First-principles data

Within r²SCAN+rVV10, TiO2:Ge (rutile, 1 Ge_Ti in 8 f.u.) (coherent (101) epitaxy on MoO2, film symmetry P1, in the basis of the undistorted rutile cell) (remark: not checked against measurements; the cell is polar, so this may be a frozen ferroelectric's response; undoped rutile TiO2 comes out much too soft; includes local shifts around the defects) is found to have a polarization estimated from nominal ionic charges of 2.9 μC/cm2. the perovskite modification of BiAlO3 (R3c, stress-free, axes a_pc ≤ b_pc ≤ c_pc) was studied in r²SCAN+rVV10 (remark: not checked against measurements; the cell is polar, so this may be a frozen ferroelectric's response), where its polarization estimated from nominal ionic charges equals 53.8 μC/cm2. a perovskite (CaTiO3)_8 cell with Ga occupying 1 and Nb occupying 1 of the Ti positions (minimum-energy configuration among those sampled, fully optimized, P1 symmetry, a ≤ b ≤ c in pseudocubic notation) was studied in DFT (LDA) (remark: not checked against measurements; functionals disagree on how polar it is; the cell is polar, so this may be a frozen ferroelectric's response; includes local shifts around the defects), where its polarization estimated from nominal ionic charges equals 1.3 μC/cm2. rutile TiO2 ((100) film clamped to the lattice of RhO2, space group Pnn2, the ideal rutile cell's axes) was studied in DFT-PBEsol (remark: not checked against measurements; the cell is polar, so this may be a frozen ferroelectric's response; undoped rutile TiO2 comes out much too soft), where its polarization estimated from nominal ionic charges equals 34.5 μC/cm2. Within DFT-PBEsol, Mg-substituted rutile TiO2 (8-f.u. supercell, 1 Mg_Ti, 1 oxygen vacancy) (lowest-energy config. found, stress = 0, SG Cm, ideal rutile axes, a ≤ b) (remark: not checked against measurements; the cell is polar, so this may be a frozen ferroelectric's response; undoped rutile TiO2 comes out much too soft; includes local shifts around the defects) is found to have a polarization estimated from nominal ionic charges of 16.1 μC/cm2. Within DFT-PBEsol, a perovskite (SrTiO3)_8 cell with Ga occupying 1 and Nb occupying 1 of the Ti positions (minimum-energy configuration among those sampled, fully optimized, P1 symmetry, a ≤ b ≤ c in pseudocubic notation) (remark: not checked against measurements; the cell is polar, so this may be a frozen ferroelectric's response; omits the quantum motion that keeps real SrTiO3 non-polar; includes local shifts around the defects) is found to have a polarization estimated from nominal ionic charges of 7.8 μC/cm2. Within DFT (LDA), Ba-doped SrTiO3 perovskite (1 Ba replacing Sr per 8 f.u.) (stress-free, space group P1, pseudocubic axes a ≤ b ≤ c) (remark: not checked against measurements; functionals disagree on how polar it is; the cell is polar, so this may be a frozen ferroelectric's response; omits the quantum motion that keeps real SrTiO3 non-polar; includes local shifts around the defects) is found to have a polarization estimated from nominal ionic charges of 4.1 μC/cm2. anatase TiO2 with 1 Nd for Ti and 1 interstitial H in 8 formula units (lowest arrangement found, stress-free, space group P1, the ideal anatase cell's axes a ≤ b) was studied in DFT-PBEsol (remark: not checked against measurements; the cell is polar, so this may be a frozen ferroelectric's response; includes local shifts around the defects), where its polarization estimated from nominal ionic charges equals 6.4 μC/cm2. Within r²SCAN+rVV10, Ba-doped SrTiO3 perovskite (3 Ba replacing Sr per 4 f.u.) (lowest arrangement found, (111) film at 0% biaxial strain, space group Pm, pseudocubic axes a ≤ b ≤ c) (remark: not checked against measurements; for one orientation of the dopants; the cell is polar, so this may be a frozen ferroelectric's response; omits the quantum motion that keeps real SrTiO3 non-polar; includes local shifts around the defects) is found to have a polarization estimated from nominal ionic charges of 21.1 μC/cm2. the perovskite modification of CaTiO3 ((001) film at +2% biaxial strain, space group Pmn21, pseudocubic axes a ≤ b) was studied in DFT (LDA) (remark: not checked against measurements; the cell is polar, so this may be a frozen ferroelectric's response), where its polarization estimated from nominal ionic charges equals 15.6 μC/cm2. Within DFT (LDA), Ba-doped SrTiO3 perovskite (1 Ba replacing Sr per 4 f.u.) ((111) film at +2% biaxial strain, space group Pm, pseudocubic axes a ≤ b ≤ c) (remark: not checked against measurements; for one orientation of the dopants; the cell is polar, so this may be a frozen ferroelectric's response; its symmetry isn't settled; omits the quantum motion that keeps real SrTiO3 non-polar; includes local shifts around the defects) is found to have a polarization estimated from nominal ionic charges of 20.8 μC/cm2. perovskite SrTiO3 with 1 Ti replaced by Sc and 1 O by F in a supercell of 4 formula units (minimum-energy configuration among those sampled, fully optimized, P1 symmetry, a ≤ b ≤ c in pseudocubic notation) was studied in r²SCAN+rVV10 (remark: not checked against measurements; functionals disagree on how polar it is; the cell is polar, so this may be a frozen ferroelectric's response; omits the quantum motion that keeps real SrTiO3 non-polar; includes local shifts around the defects), where its polarization estimated from nominal ionic charges equals 4.6 μC/cm2. rutile TiO2 ((111) film at -3% biaxial strain, space group Cm, the ideal rutile cell's axes a ≤ b) was studied in r²SCAN+rVV10 (remark: not checked against measurements; functionals disagree on how polar it is; the cell is polar, so this may be a frozen ferroelectric's response; undoped rutile TiO2 comes out much too soft), where its polarization estimated from nominal ionic charges equals 6.8 μC/cm2. Within DFT (LDA), Ca-doped BaTiO3 perovskite (2 Ca replacing Ba per 8 f.u.) (one quasi-random atomic arrangement, vanishing stress tensor, symmetry P4mm, pseudo-cubic axes a, b, c from shortest to longest) (remark: not checked against measurements; the perovskite cell's tilts and polarity may come from its cation order; the cell is polar, so this may be a frozen ferroelectric's response; includes local shifts around the defects) is found to have a polarization estimated from nominal ionic charges of 25.6 μC/cm2. the perovskite modification of SrTiO3 ((110) film at -3% biaxial strain, space group Imm2, pseudocubic axes a ≤ b) was studied in r²SCAN+rVV10 (remark: not checked against measurements; functionals disagree on whether it's polar; the cell is polar, so this may be a frozen ferroelectric's response; omits the quantum motion that keeps real SrTiO3 non-polar), where its polarization estimated from nominal ionic charges equals 5.0 μC/cm2. the perovskite modification of NaTaO3 ((001) film at -3% biaxial strain, space group Pna21, pseudocubic axes a ≤ b) was studied in r²SCAN+rVV10 (remark: not checked against measurements; the cell is polar, so this may be a frozen ferroelectric's response; the soft mode is very sensitive to the pseudopotentials), where its polarization estimated from nominal ionic charges equals 11.2 μC/cm2. Within DFT-PBEsol, an anatase cell of 8 TiO2 units with 1 Al and 1 V occupying Ti positions (most stable arrangement identified, P2 cell fully relaxed at 0 GPa, ideal anatase axis convention with a ≤ b) (remark: not checked against measurements; functionals disagree on whether it's polar; the cell is polar, so this may be a frozen ferroelectric's response; includes local shifts around the defects) is found to have a polarization estimated from nominal ionic charges of 2.0 μC/cm2. Within DFT (LDA), anatase TiO2 with 3 Ti replaced by Sc plus 1 Sc interstitial per 16 f.u. (most stable arrangement identified, P1 cell fully relaxed at 0 GPa, ideal anatase axis convention with a ≤ b) (remark: not checked against measurements; the cell is polar, so this may be a frozen ferroelectric's response; includes local shifts around the defects) is found to have a polarization estimated from nominal ionic charges of 5.4 μC/cm2. Within DFT (LDA), perovskite SrTiO3 with 1 La for Sr and 1 Al for Ti in 4 formula units (lowest arrangement found, (110) film at 0% biaxial strain, space group P1, pseudocubic axes a ≤ b) (remark: not checked against measurements; for one orientation of the dopants; the cell is polar, so this may be a frozen ferroelectric's response; omits the quantum motion that keeps real SrTiO3 non-polar; includes local shifts around the defects) is found to have a polarization estimated from nominal ionic charges of 2.3 μC/cm2. Within DFT-PBEsol, anatase TiO2:Y,F (1 Y replacing Ti, 1 F replacing O, 16-formula-unit cell) (most favorable arrangement found, cell and ions relaxed, space group Pm, axes referred to ideal anatase, a ≤ b) (remark: not checked against measurements; the cell is polar, so this may be a frozen ferroelectric's response; includes local shifts around the defects) is found to have a polarization estimated from nominal ionic charges of 2.3 μC/cm2. rutile TiO2 with 1 Ca for Ti and 1 O vacancy in 12 formula units (lowest arrangement found, stress-free, space group Pm, the ideal rutile cell's axes a ≤ b) was studied in r²SCAN+rVV10 (remark: not checked against measurements; the rutile cell is partly reconstructed; the rutile cell can't hold a distortion that may lower it; functionals disagree on whether it's polar; the cell is polar, so this may be a frozen ferroelectric's response; undoped rutile TiO2 comes out much too soft; includes local shifts around the defects), where its polarization estimated from nominal ionic charges equals 15.9 μC/cm2. Within DFT (LDA), Al-substituted rutile TiO2 (16-f.u. supercell, 2 Al_Ti, 1 oxygen vacancy) (most stable candidate in the search, +2% biaxially strained (001) layer with Cm symmetry, rutile prototype axes with b ≥ a) (remark: not checked against measurements; the rutile cell can't hold a distortion that may lower it; the cell is polar, so this may be a frozen ferroelectric's response; undoped rutile TiO2 comes out much too soft; includes local shifts around the defects) is found to have a polarization estimated from nominal ionic charges of 8.2 μC/cm2. Within DFT-PBEsol, (Al, Ta) co-doped rutile TiO2 with 1 Al and 1 Ta on Ti sites in 8 formula units (most stable candidate in the search, 0% biaxially strained (001) layer with Cm symmetry, rutile prototype axes with b ≥ a) (remark: not checked against measurements; the cell is polar, so this may be a frozen ferroelectric's response; undoped rutile TiO2 comes out much too soft; includes local shifts around the defects) is found to have a polarization estimated from nominal ionic charges of 7.4 μC/cm2. Within DFT-PBEsol, the perovskite modification of BaZrO3 ((001) film at +3% biaxial strain, space group Ima2, pseudocubic axes a ≤ b) (remark: not checked against measurements; functionals disagree on how polar it is; the cell is polar, so this may be a frozen ferroelectric's response) is found to have a polarization estimated from nominal ionic charges of 10.8 μC/cm2.